Simulation summary

| Compound | System | Theory | Remark | Result |
|---|---|---|---|---|
| nitrided SiO2 on the (0001) and (000-1) faces of 4H-SiC | C atom (bonded to 1 H at 1.11 Å and 3 Si at 1.88 to 1.91 Å; bonded to the added H; 0.6 Å into the 4H-SiC from the interface at the Si face (0001) of 4H-SiC) at Al on Si's site with added H (charge 0; 1.5 Å into the 4H-SiC from the interface at the Si face (0001) of 4H-SiC) in a stack | HSE06 ΔSCF | atoms' shifts narrowly missed their lab check; one small model of the interface | C 1s CLS vs. the mean BE inside defect-free 4H-SiC 0.68 eV |
| α-cristobalite SiO2(101) with 4.9 single silanols per nm² | C atom (in a molecule with no bond to the surface; bonded to 2 H, O and C; one of 3 alike) of intact adsorbed B(OEt)3, coverage 0.61 per nm² | PBEsol ΔSCF on r²SCAN+rVV10 geometries | not checked against measurements | core-level C 1s binding-energy shift (relative to C bonded to 2 H, O and C in gaseous B(OEt)3) 0.39 eV |
| amorphous HfO2 bearing 6.7 fluorine atoms per square nanometer | C atom (bonded to 3 H and N; one of 8 alike) of intact adsorbed Hf(NMe2)4, coverage = 0.84/nm2 | r²SCAN ΔSCF on r²SCAN+rVV10 geometries | not checked against measurements; one small patch, and a learned potential made the glass; the surface is metastable, as it has a lower form | core-level C 1s binding-energy shift relative to C bonded to 3 H and N in gaseous Hf(NMe2)4, a mean over 8 such atoms 0.62 eV; initial-state C 1s chemical shift relative to C bonded to 3 H and N in gaseous Hf(NMe2)4, averaged over 8 such sites 1.44 eV; final-state (screening) contribution to the C 1s core-level shift relative to C bonded to 3 H and N in gaseous Hf(NMe2)4, a mean over 8 such atoms -0.82 eV |